Simulation summary

* α-cristobalite SiO2(101) with 4.9 single silanols per nm², band of the C-H stretch of CH2 bonded to C and N (the 2nd highest in wavenumber of 3 such; one mode per cell) at the reacting site after the step O-H* + SiMe3(NC4H8) → O-SiMe2(NC4H8)* + CH4, 1.6 nm² cell: r²SCAN+rVV10 (remark: such values missed their lab check in r2SCAN+rVV10; the product may have lower forms) harmonic normal-mode frequency 3074 cm⁻¹, 0→1 transition wavenumber (Morse oscillator estimate) 2944 cm⁻¹, harmonic frequency with H replaced by D 2273 cm⁻¹